DFT results

v2-sregTM gives a neutral Al-on-Ca antisite defect (AlCa) in trigonal Ca3AuAl3Ge2 in P31m (27-atom cell) a D(E) averaged from about 0.4 eV below to about 0.4 eV above E_F of 0.255 states/eV per atom.

optB88-vdW predicts that the (101) face of tetragonal Ta2W3 in P4/mmm (12.5 Å film) has a vacuum work function of 4.00 eV.

hybrid DFT (HSE06) gives Nb substituting for Cr in CrIr3 in Pm-3m (1 in 8) (remark: doubtful) a total spin magnetic moment of the cell of 11.13 μ_B.

DFT-PBEsol gives tetragonal AgSn4 in P4/nbm a wavenumber of the lowest-lying optical phonon at the Brillouin zone centre (negative if imaginary) of 36.99 cm-1.